Calculated properties

| Formula | System | Functional | Shortest Re-Re distance within the cluster [Å] | Shortest distance to a surface W atom [Å] | Net Bader charge on the cluster [e] | Net Hirshfeld spin moment on the cluster [μB] | Adhesion energy against the free cluster frozen in this shape (positive if bound) [eV] |
|---|---|---|---|---|---|---|---|
| a 3-atom Re cluster on bare WC(0001), ending in W | lowest flat-lying form | r2SCAN+rVV10 | 2.62 | 2.52 | -1.12 | 1.8 | 14.62 |